Crystal; Space group; Functional; Result
CoZrBr6; C2/c, No. 15; r2SCAN+U+rVV10; "modulus of the zirconium nuclear quadrupole coupling e²Qq/h 0.785 MHz; highest Zr NQR frequency 0.222 MHz"
CaLaON; P4/mmm, No. 123; r2SCAN; "modulus of the lanthanum nuclear quadrupole coupling e²Qq/h 48.3 MHz; highest La NQR frequency 10.4 MHz; EFG V_zz (O) -3.25 ×10²¹ V/m²; η_Q(O) 0.00; modulus of the oxygen nuclear quadrupole coupling e²Qq/h 2.01 MHz; highest O NQR frequency 0.604 MHz"